1. amorphous indium gallium zinc oxide with an atomic ratio of In:Ga:Zn = 5:1:3, In atom (bonded to 5 O at 2.10 to 2.21 Å), defect-free quenched configuration #2: r2SCAN (remark: such values missed their lab check, which had only other elements; a learned potential made the glass) quadrupole coupling constant C_Q of ¹¹⁵In -177 MHz, electric-field-gradient (EFG) asymmetry η 0.65
2. amorphous indium gallium zinc oxide with an atomic ratio of In:Ga:Zn = 10:1:1, In atom (bonded to 4 O at 2.01 to 2.15 Å), defect-free quenched configuration #3: r²SCAN with semicore states (remark: such values missed their lab check, which had only other elements; a learned potential made the glass; the sign means little, as η is near 1) quadrupole coupling constant C_Q of ¹¹⁵In 332 MHz
3. InGaZnO4 (amorphous, quench rate = 3 K/ps), In atom (bonded to 6 O; 3.93 Å from the defect) at interstitial H (charge +1; as a hydroxyl; nearest metals Ga at 2.3 Å, Ga at 2.4 Å, In at 2.6 Å, Ga at 3.0 Å and Ga at 3.0 Å): r2SCAN (remark: such values missed their lab check, which had only other elements; a learned potential made the glass) quadrupole coupling constant C_Q of ¹¹⁵In -252 MHz, electric-field-gradient (EFG) asymmetry η 0.32
4. a-InGaO (In:Ga = 3:1), In atom (bonded to 6 O; 3.88 Å from the defect) at interstitial H (charge -1; as a hydroxyl; nearest metals In at 2.6 Å, In at 2.8 Å, In at 2.8 Å, In at 2.9 Å and Ga at 3.0 Å): LAK on r²SCAN geometries (remark: such values missed their lab check, which had only other elements; a learned potential made the glass; the structure isn't a minimum in HSE06; it may ionize in a larger cell; metals trap two of the electrons, and in HSE06 such forms are almost never as stable as charge +1; includes a lasting rearrangement of the glass; the sign means little, as η is near 1) quadrupole coupling constant C_Q of ¹¹⁵In -112 MHz
5. amorphous indium gallium zinc oxide with an atomic ratio of In:Ga:Zn = 2:1:2, In atom (bonded to 5 O at 2.09 to 2.27 Å), defect-free quenched configuration #1: r²SCAN with semicore states (remark: such values missed their lab check, which had only other elements; a learned potential made the glass) quadrupole coupling constant C_Q of ¹¹⁵In 330 MHz
6. amorphous indium gallium zinc oxide with an atomic ratio of In:Ga:Zn = 1:2:1, In atom (bonded to 6 O; 3.21 Å from the defect) at interstitial H (charge -1; as H on metal; nearest metals In at 1.8 Å, In at 2.6 Å, In at 3.2 Å, In at 3.4 Å and Ga at 3.4 Å): LAK on r²SCAN geometries (remark: such values missed their lab check, which had only other elements; a learned potential made the glass; usually not the lowest form at this charge; the sign means little, as η is near 1) quadrupole coupling constant C_Q of ¹¹⁵In 184 MHz
7. a-InGaO (In:Ga = 1:5), In atom (bonded to 5 O at 2.05 to 2.32 Å), defect-free quenched configuration #1: HSE06 on r²SCAN geometries (remark: such values missed their lab check, which had only other elements; a learned potential made the glass) quadrupole coupling constant C_Q of ¹¹⁵In -307 MHz
8. amorphous indium gallium zinc oxide with an atomic ratio of In:Ga:Zn = 4:2:3, In atom (bonded to 5 O at 2.02 to 2.25 Å), defect-free quenched configuration #3: r²SCAN with semicore states (remark: such values missed their lab check, which had only other elements; a learned potential made the glass) quadrupole coupling constant C_Q of ¹¹⁵In 237 MHz